Simulation summary

[r2SCAN] Ge in hcp Ru at the symmetric tilt grain boundary with boundary plane (10-11) and rotation axis [1-210], on a Ru site at a distance of 1.9 Å from the grain boundary plane, 1 solute atom per 0.66 nm² of boundary (remark: this method missed its lab check): dopant or impurity segregation energy, bulk Ru substitutional site as zero (negative if trapped) = -0.12 eV